- mercury(II) iodide in Cmc21, No. 36: rev-vdW-DF2 (remark: doubtful) hole effective mass mh* harmonically averaged over directions 1.122 m_0 [measured: HgI2 (phase not stated): hole mass = 1.025 m_e (in the basal plane, polaron mass, at 5 K or lower, cyclotron resonance)]
- Mg2SnGeS6 in R3: r2SCAN+D3(BJ) hole effective mass mh* harmonically averaged over directions 0.764 m_0
- NbGaPb4O8 in Cmmm, No. 65, under 2 GPa pressure: GAM hole effective mass mh* harmonically averaged over directions 0.468 m_0
- Zn2Pb2GeO8 in C2/m: mBJ (remark: doubtful) hole effective mass mh* harmonically averaged over directions 2.194 m_0
- SnTlCsF6 in P312, No. 149: DFT-r2SCAN (remark: doubtful) hole effective mass mh* harmonically averaged over directions 5.300 m_0
- rubidium calcium hydride in Pm-3m, No. 221, under biaxial strain of +2.4% in the (001) plane: TPSS (remark: doubtful) hole effective mass mh* harmonically averaged over directions 1.894 m_0
- Ag3NO3Se in R3c, No. 161: DFT-r2SCAN hole effective mass mh* harmonically averaged over directions 1.542 m_0
- AgNCO in P21/m, at 4.5 GPa: PBEsol+D3(BJ) hole effective mass mh* harmonically averaged over directions 1.181 m_0
- GaScAg2S4 in I-42m, No. 121: DFT-PBEsol (remark: doubtful) hole effective mass mh* harmonically averaged over directions 1.044 m_0
- BaCdSeTe in R3m: TASK hole effective mass mh* harmonically averaged over directions 0.591 m_0
- BiRb2CsO4 in I-42m, No. 121: vdW-DF-cx (remark: doubtful) hole effective mass mh* harmonically averaged over directions 3.415 m_0
- Al8P5As3 in Amm2: DFT-PBEsol hole effective mass mh* harmonically averaged over directions 0.321 m_0, Hill-averaged shear modulus GH 43.32 GPa, Hill Young's modulus EH 110.3 GPa, Poisson's ratio νH in the Hill approximation 0.274, Vickers hardness (empirical model) 6.542 GPa